Relaxed structures from a DFT study of the reaction Al(CH3)3* → Al(CH3)2* + CH3* on Al-terminated Al3Ti(110) precovered with 8.6 Br per nm²

They can include metastable forms and reference structures, such as a clean host or a free molecule. Learned potentials proposed many of the starting structures, and made any amorphous part.

A slab (Al66Br12Ti18), relaxed in rev-vdW-DF2 with the first 48 atoms held:
96
Lattice="10.842 0 0 -2.7105 12.9145 0 0 0 27.5" pbc="T T F"
Al 1.355 2.152 6
Al 4.066 2.152 6
Al 6.776 2.152 6
Al 9.487 2.152 6
Al -1.355 6.457 6
Al 1.355 6.457 6
Al 4.066 6.457 6
Al 6.776 6.457 6
Al -1.355 10.762 6
Al 1.355 10.762 6
Al 4.066 10.762 6
Al 6.776 10.762 6
Al 0 0 7.355
Ti 2.711 0 7.355
Al 5.421 0 7.355
Ti 8.132 0 7.355
Ti 0 4.305 7.355
Al 2.71 4.305 7.355
Ti 5.421 4.305 7.355
Al 8.132 4.305 7.355
Al 0 8.61 7.355
Ti 2.711 8.61 7.355
Al 5.421 8.61 7.355
Ti 8.131 8.61 7.355
Al 1.355 2.152 8.71
Al 4.066 2.152 8.71
Al 6.776 2.152 8.71
Al 9.487 2.152 8.71
Al -1.355 6.457 8.71
Al 1.355 6.457 8.71
Al 4.066 6.457 8.71
Al 6.776 6.457 8.71
Al -1.355 10.762 8.71
Al 1.355 10.762 8.71
Al 4.066 10.762 8.71
Al 6.776 10.762 8.71
Ti 0 0 10.066
Al 2.711 0 10.066
Ti 5.421 0 10.066
Al 8.132 0 10.066
Al 0 4.305 10.066
Ti 2.71 4.305 10.066
Al 5.421 4.305 10.066
Ti 8.132 4.305 10.066
Ti 0 8.61 10.066
Al 2.711 8.61 10.066
Ti 5.421 8.61 10.066
Al 8.131 8.61 10.066
Al 9.514 2.133 11.357
Al 1.373 2.162 11.351
Al 6.733 6.445 11.353
Al 9.487 6.429 11.373
Al 1.359 6.487 11.421
Al 1.344 10.78 11.376
Al 4.058 10.766 11.377
Al 4.099 2.189 11.468
Al 6.81 2.161 11.542
Al 4.029 6.459 11.518
Al -1.34 10.747 11.524
Al 6.762 10.723 11.49
Ti 2.721 0.017 12.741
Ti 8.09 8.553 12.731
Ti -0.027 4.297 12.797
Ti 5.368 4.351 12.788
Al -0.02 8.536 12.815
Al 5.381 8.556 12.794
Ti 2.66 8.66 12.768
Ti 5.457 12.848 12.794
Al -2.694 12.885 12.818
Al 5.42 0.043 12.908
Al 8.104 4.384 12.856
Al 2.696 4.275 12.991
Al 1.329 2.082 13.934
Al 9.266 2.117 13.916
Al 6.672 6.489 14.038
Al 1.226 10.759 14.035
Al 1.164 6.341 14.132
Al 9.359 6.5 14.084
Al 4.095 10.703 14.051
Al 3.926 1.974 14.242
Al 6.673 11.572 14.834
Al 7.199 0.722 15.045
Br 8.211 9.614 15.022
Al 4.293 5.475 15.088
Br 5.951 3.106 15.191
Br 2.88 7.687 15.262
Al -0.523 12.465 15.345
Br -0.12 3.059 15.731
Br -0.518 6.692 16.309
Br 4.998 10.257 16.336
Br 6.221 6.578 16.469
Br 0.662 10.481 16.464
Br 3.389 1.165 16.738
Br 8.196 12.502 16.71
Br 3.073 4.683 16.924
Br 7.243 0.76 17.35
